Calculated properties

wurtzite GaN, defect pair of a Ga interstitial and substitutional In on the Ga site, charge +1, atom: In with 4 N at 2.10 to 2.16 Å, part of the defect
functional: r2SCAN ΔSCF
remark: such values missed their lab check, which had only other elements
ΔE<sub>B</sub>(In 3d) relative to In_Ga (q = 0): 0.56 eV
In 3d initial-state CLS vs. In_Ga (q = 0): 0.62 eV
final-state contribution to the In 3d core-level shift relative to In on the Ga site in charge state 0: -0.06 eV

bilayer of a-Al<sub>2</sub>O<sub>3</sub> on top of a-In<sub>3</sub>GaZn<sub>2</sub>O<sub>8</sub>, In atom (bonded to 4 O at 2.06 to 2.35 Å and 1 C at 2.17 Å; bonded to the added C; 0.8 Å into the amorphous In3GaZn2O8 from the interface) at C on O's site with added H (charge +5; 0.7 Å into the amorphous In3GaZn2O8 from the interface) in a stack
functional: HSE06 ΔSCF
remark: atoms' shifts narrowly missed their lab check; one small model of the interface; includes a wider rearrangement of the stack; an unsure alignment; atoms move off their sites
indium 3d binding energy minus its average over the interior of the amorphous In<sub>3</sub>GaZn<sub>2</sub>O<sub>8</sub> lacking the defect: 0.80 eV

amorphous-phase In<sub>2</sub>O<sub>3</sub>, In atom (with a share of the trapped electrons; neighbours O at 2.21, 2.22, 2.24, 2.29 and 2.49 Å; nearest metal In at 2.99 Å; 1.98 Å from the defect) at an O vacancy with one H 2.5 Å away (charge -1; as H on metal; the missing O was bonded to 3 In; the metals nearest to the vacant site are In at 1.7 Å, In at 2.0 Å, In at 2.5 Å, In at 3.3 Å and In at 4.0 Å)
functional: r2SCAN ΔSCF
remark: not checked against measurements; a learned potential made the glass; it may ionize in a larger cell; metals trap two of the electrons, and in HSE06 such forms are almost never as stable as charge +1; without the cell's charged background, about 0.2 eV higher per unit of positive charge
ΔBE(In 3d) relative to the In mean in the defect-free film: -0.14 eV

amorphous In-Zn oxide (In:Zn = 1:2), In atom (with a share of the trapped electrons; neighbours O at 2.13, 2.15, 2.31 and 2.49 Å; nearest metal Zn at 2.71 Å; 1.71 Å from the defect) at an O vacancy with one H 3.9 Å away (charge -1; as H on metal; the missing O was bonded to 1 In and 3 Zn; the metals nearest to the vacant site are In at 1.7 Å, Zn at 1.8 Å, In at 2.4 Å, In at 2.5 Å and Zn at 3.2 Å)
functional: r2SCAN ΔSCF
remark: not checked against measurements; a learned potential made the glass; it may ionize in a larger cell; metals trap two of the electrons, and in HSE06 such forms are almost never as stable as charge +1; includes a lasting rearrangement of the glass; without the cell's charged background, about 0.2 eV higher per unit of positive charge
ΔBE(In 3d) relative to the In mean in the defect-free film: -0.12 eV

amorphous In-Ga-Zn-O (In:Ga:Zn = 3:2:1), In atom (neighbours O at 2.05, 2.11, 2.11, 2.22 and 2.26 Å; nearest metal Ga at 2.91 Å; 2.28 Å from the defect) at an O vacancy (charge +2; the missing O was bonded to 1 In and 2 Ga; nearest metals In at 2.3 Å, Ga at 2.3 Å, Ga at 2.4 Å, In at 2.9 Å and In at 3.4 Å)
functional: LAK ΔSCF on r2SCAN geometries
remark: not checked against measurements; a learned potential made the glass; includes a lasting rearrangement of the glass; without the cell's charged background, about 0.2 eV higher per unit of positive charge
ΔBE(In 3d) relative to the In mean in the defect-free film: 0.50 eV

amorphous In-Ga-O with In:Ga = 1:1, In atom (with a share of the trapped electrons; neighbours O at 2.07, 2.14, 2.15 and 2.61 Å; nearest metal Ga at 2.65 Å; 1.69 Å from the defect) at an O vacancy with one H 3.2 Å away (charge -1; as H on metal; the missing O was bonded to 1 In and 2 Ga; the metals nearest to the vacant site are In at 1.7 Å, Ga at 1.7 Å, Ga at 2.2 Å, Ga at 2.6 Å and Ga at 3.5 Å)
functional: r2SCAN ΔSCF
remark: not checked against measurements; a learned potential made the glass; metals trap two of the electrons, and in HSE06 such forms are almost never as stable as charge +1; includes a lasting rearrangement of the glass; without the cell's charged background, about 0.2 eV higher per unit of positive charge
ΔBE(In 3d) relative to the In mean in the defect-free film: -0.31 eV

amorphous In-Ga-O with In:Ga = 3:1, In atom (with a share of the trapped electrons; neighbours O at 2.18, 2.23, 2.25, 2.26 and 2.34 Å; nearest metal In at 2.78 Å; 1.97 Å from the defect) at an O vacancy with one H 2.3 Å away (charge -1; as H on metal; the missing O was bonded to 3 In; the metals nearest to the vacant site are In at 1.3 Å, In at 2.0 Å, In at 2.5 Å, In at 3.7 Å and In at 3.8 Å)
functional: r2SCAN ΔSCF
remark: not checked against measurements; a learned potential made the glass; the structure isn't a minimum in HSE06; it may ionize in a larger cell; metals trap two of the electrons, and in HSE06 such forms are almost never as stable as charge +1; without the cell's charged background, about 0.2 eV higher per unit of positive charge
ΔBE(In 3d) relative to the In mean in the defect-free film: -0.33 eV

bilayer of a-HfO<sub>2</sub> on top of a-In<sub>3</sub>GaZn<sub>2</sub>O<sub>8</sub>, In atom (bonded to 5 O at 2.09 to 2.17 Å; 2.3 Å from the defect's centre; 1.8 Å into the amorphous In3GaZn2O8 from the interface) at an O vacancy (charge +2; 0.4 Å into the amorphous HfO2 from the interface) in a stack
functional: HSE06 ΔSCF
remark: atoms' shifts narrowly missed their lab check; one small model of the interface; includes a wider rearrangement of the stack; atoms move off their sites
ΔE<sub>B</sub>(In 3d) relative to the same atom in the defect-free system: 0.47 eV

amorphous SiO2 on amorphous InGaZnO4, In atom (bonded to 6 O at 2.07 to 2.40 Å; 3.5 Å from the defect's centre; 2.0 Å into the amorphous InGaZnO4 from the interface) at a Ga vacancy with added H (charge +1; spin moment 1 μB; 2.8 Å into the amorphous InGaZnO4 from the interface) in a stack
functional: HSE06 ΔSCF
remark: atoms' shifts narrowly missed their lab check; one small model of the interface; the mean of any spin-split line; includes a wider rearrangement of the stack
ΔE<sub>B</sub>(In 3d) relative to the same atom in the defect-free system: 0.81 eV

low-density a-InGaZnO<sub>4</sub> (ρ = 5.24 g/cm³), In atom (with a share of the trapped electrons; neighbours O at 2.11, 2.21, 2.27 and 2.59 Å; H at 2.08 Å; nearest metal In at 2.84 Å; 1.55 Å from the defect) at an O vacancy holding one H (charge -1; as H on metal; the missing O was bonded to 2 In and 1 Zn; nearest metals In at 1.5 Å, In at 1.8 Å, Zn at 2.1 Å, Ga at 3.3 Å and Zn at 3.5 Å)
functional: HSE06 ΔSCF on r2SCAN geometries
remark: not checked against measurements; a learned potential made the glass; it may ionize in a larger cell; metals trap two of the electrons, and in HSE06 such forms are almost never as stable as charge +1; without the cell's charged background, about 0.2 eV higher per unit of positive charge
ΔBE(In 3d) relative to the In mean in the defect-free film: -0.29 eV

amorphous In-Ga-Zn-O (In:Ga:Zn = 2:3:1), In atom (neighbours O at 2.13, 2.16, 2.18, 2.19, 2.26 and 2.26 Å; nearest metal Zn at 2.86 Å; 2.67 Å from the defect) at interstitial H (charge +1; as a hydroxyl; nearest metals Ga at 2.6 Å, Zn at 2.6 Å, In at 2.7 Å, In at 2.7 Å and In at 2.7 Å)
functional: HSE06 ΔSCF on r2SCAN geometries
remark: not checked against measurements; a learned potential made the glass; the structure isn't a minimum in HSE06; includes a lasting rearrangement of the glass; without the cell's charged background, about 0.2 eV higher per unit of positive charge
ΔBE(In 3d) relative to the In mean in the defect-free film: 0.03 eV

amorphous In-Ga oxide (In:Ga = 2:1), In atom (with a share of the trapped electrons; neighbours O at 2.14, 2.20, 2.20 and 2.25 Å; nearest metal In at 3.13 Å; 1.84 Å from the defect) at an O vacancy (charge 0; the missing O was bonded to 4 In; nearest metals In at 1.8 Å, In at 1.9 Å, In at 2.4 Å, In at 2.5 Å and Ga at 3.5 Å)
functional: r2SCAN ΔSCF
remark: not checked against measurements; a learned potential made the glass
ΔBE(In 3d) relative to the In mean in the defect-free film: -0.46 eV

amorphous In-Ga-Zn-O (In:Ga:Zn = 1:4:1), In atom (with a share of the trapped electrons; neighbours O at 2.13, 2.19 and 2.21 Å; nearest metal Ga at 2.80 Å; 4.32 Å from the defect) at interstitial H (charge -1; as a hydroxyl; nearest metals Ga at 2.3 Å, Zn at 2.6 Å, Ga at 2.6 Å, In at 2.8 Å and Zn at 2.9 Å)
functional: LAK ΔSCF on r2SCAN geometries
remark: not checked against measurements; a learned potential made the glass; metals trap two of the electrons, and in HSE06 such forms are almost never as stable as charge +1; includes a lasting rearrangement of the glass; without the cell's charged background, about 0.2 eV higher per unit of positive charge
ΔBE(In 3d) relative to the In mean in the defect-free film: -0.54 eV

amorphous In-Zn oxide (In:Zn = 2:1), In atom (with a share of the trapped electrons; neighbours O at 2.09, 2.15, 2.21 and 2.34 Å; nearest metal Zn at 2.93 Å; 2.01 Å from the defect) at an O vacancy (charge 0; the missing O was bonded to 4 In; nearest metals In at 2.0 Å, In at 2.0 Å, In at 2.5 Å, In at 2.6 Å and In at 3.3 Å)
functional: LAK ΔSCF on r2SCAN geometries
remark: not checked against measurements; a learned potential made the glass; it may ionize in a larger cell; includes a lasting rearrangement of the glass
ΔBE(In 3d) relative to the In mean in the defect-free film: -0.78 eV

amorphous In-Ga-Zn oxide (In:Ga:Zn = 4:1:1), In atom (with a share of the trapped electrons; neighbours O at 2.11, 2.18 and 2.20 Å; nearest metal In at 2.77 Å; 2.84 Å from the defect) at interstitial H (charge -1; as a hydroxyl; nearest metals Ga at 2.5 Å, Ga at 2.5 Å, In at 2.6 Å, In at 2.7 Å and In at 2.8 Å)
functional: HSE06 ΔSCF on r2SCAN geometries
remark: not checked against measurements; a learned potential made the glass; the structure isn't a minimum in HSE06; metals trap two of the electrons, and in HSE06 such forms are almost never as stable as charge +1; without the cell's charged background, about 0.2 eV higher per unit of positive charge
ΔBE(In 3d) relative to the In mean in the defect-free film: 0.15 eV

amorphous In-Ga-Zn oxide (In:Ga:Zn = 1:3:2), In atom (neighbours O at 2.08, 2.09, 2.10, 2.13 and 2.22 Å; nearest metal Zn at 3.11 Å), defect-free, quenched sample 6
functional: LAK ΔSCF on r2SCAN geometries
remark: not checked against measurements; a learned potential made the glass
ΔBE(In 3d) relative to the In mean in the defect-free film: 0.01 eV

zinc-blende InP in F-43m, Mg on In's site next to Se on P's site, charge 0, atom: In with 3 P at 2.54 Å and 1 Se at 2.70 Å, 2.7 Å from the defect
functional: PBEsol ΔSCF on r2SCAN geometries
remark: such values missed their lab check, which had only other elements; one k-point can split like atoms by about 0.3 eV
ΔE<sub>B</sub>(In 3d) relative to the perfect crystal: 0.27 eV

amorphous In-Ga-Zn-O (In:Ga:Zn = 1:1:4), metal with a share of the trapped electrons at an O vacancy (charge 0)
functional: r2SCAN ΔSCF
remark: not checked against measurements; a learned potential made the glass; some sites may ionize in a larger cell
average In 3d chemical shift at 8 indium sites from the mean indium binding energy in the defect-free film: -0.39 eV
In 3d CLS (min. of 8 In sites, site BE minus average In BE in the defect-free film): -0.82 eV
In 3d core-level binding energy shift relative to the In average in the defect-free film (maximum over 8 sites where the atom is In): 0.22 eV
site-to-site variation (1σ) in the In 3d core-level shift across the 8 sites where the atom in question is In: 0.30 eV

amorphous In-Ga-Zn-O (In:Ga:Zn = 2:1:2), In atom (with a share of the trapped electrons; neighbours O at 2.16, 2.25, 2.28 and 2.31 Å; nearest metal Zn at 3.08 Å; 3.91 Å from the defect) at interstitial H (charge -1; as a hydroxyl; nearest metals In at 2.6 Å, In at 2.7 Å, Ga at 2.7 Å, In at 2.8 Å and In at 3.0 Å)
functional: LAK ΔSCF on r2SCAN geometries
remark: not checked against measurements; a learned potential made the glass; it may ionize in a larger cell; metals trap two of the electrons, and in HSE06 such forms are almost never as stable as charge +1; includes a lasting rearrangement of the glass; without the cell's charged background, about 0.2 eV higher per unit of positive charge
ΔBE(In 3d) relative to the In mean in the defect-free film: -0.69 eV

amorphous In-Ga-Zn oxide (In:Ga:Zn = 2:1:3), metal with a share of the trapped electrons at an O vacancy (charge 0)
functional: HSE06 ΔSCF on r2SCAN geometries
remark: not checked against measurements; a learned potential made the glass; some sites may ionize in a larger cell; some sites include a lasting rearrangement of the glass
average In 3d chemical shift at 24 indium sites from the mean indium binding energy in the defect-free film: -0.49 eV
In 3d CLS (min. of 24 In sites, site BE minus average In BE in the defect-free film): -0.91 eV
In 3d core-level binding energy shift relative to the In average in the defect-free film (maximum over 24 sites where the atom is In): 0.01 eV
site-to-site variation (1σ) in the In 3d core-level shift across the 24 sites where the atom in question is In: 0.27 eV
In 3d core-level shift (CLS) averaged over the 4 sites with 3 O as bonded neighbours and referenced to the mean In binding energy in the defect-free film: -0.40 eV
In 3d core-level shift (CLS) averaged over the 15 sites with 4 O as bonded neighbours and referenced to the mean In binding energy in the defect-free film: -0.46 eV

amorphous In-Ga-Zn-O (In:Ga:Zn = 10:1:1), In atom (with a share of the trapped electrons; neighbours O at 2.09, 2.13, 2.20 and 2.20 Å; nearest metal In at 2.88 Å; 2.76 Å from the defect) at interstitial H (charge -1; as a hydroxyl; nearest metals In at 2.7 Å, In at 2.8 Å, In at 2.8 Å, In at 3.0 Å and In at 3.0 Å)
functional: LAK ΔSCF on r2SCAN geometries
remark: not checked against measurements; a learned potential made the glass; metals trap two of the electrons, and in HSE06 such forms are almost never as stable as charge +1; includes a lasting rearrangement of the glass; without the cell's charged background, about 0.2 eV higher per unit of positive charge
ΔBE(In 3d) relative to the In mean in the defect-free film: -0.08 eV

amorphous In-Ga-Zn-O (In:Ga:Zn = 2:1:1), In atom (with a share of the trapped electrons; neighbours O at 2.15, 2.22, 2.30, 2.41 and 2.50 Å; nearest metal Ga at 2.80 Å; 1.76 Å from the defect) at an O vacancy holding one H (charge -1; as H on metal; the missing O was bonded to 1 In, 1 Ga and 1 Zn; nearest metals Ga at 1.5 Å, In at 1.8 Å, Zn at 2.1 Å, In at 3.6 Å and In at 3.6 Å)
functional: HSE06 ΔSCF on r2SCAN geometries
remark: not checked against measurements; a learned potential made the glass; it may ionize in a larger cell; metals trap two of the electrons, and in HSE06 such forms are almost never as stable as charge +1; without the cell's charged background, about 0.2 eV higher per unit of positive charge
ΔBE(In 3d) relative to the In mean in the defect-free film: -0.79 eV

amorphous In-Ga oxide (In:Ga = 1:5), In atom (with a share of the trapped electrons; neighbours O at 2.10, 2.16 and 2.24 Å; nearest metal Ga at 2.64 Å; 1.35 Å from the defect) at an O vacancy (charge 0; the missing O was bonded to 1 In and 2 Ga; nearest metals In at 1.4 Å, Ga at 1.5 Å, Ga at 2.5 Å, In at 3.4 Å and Ga at 3.6 Å)
functional: LAK ΔSCF on r2SCAN geometries
remark: not checked against measurements; a learned potential made the glass
ΔBE(In 3d) relative to the In mean in the defect-free film: 0.02 eV

bilayer of a-Al<sub>2</sub>O<sub>3</sub> on top of a-InGaZn<sub>4</sub>O<sub>7</sub>, In atom (bonded to 4 O at 2.02 to 2.14 Å and 1 F at 2.10 Å; bonded to the added F; 2.7 Å into the amorphous InGaZn4O7 from the interface) at an O vacancy with added F (charge +1; 1.0 Å into the amorphous InGaZn4O7 from the interface) in a stack
functional: HSE06 ΔSCF
remark: atoms' shifts narrowly missed their lab check; one small model of the interface; includes a wider rearrangement of the stack
indium 3d binding energy minus its average over the interior of the amorphous InGaZn<sub>4</sub>O<sub>7</sub> lacking the defect: 0.59 eV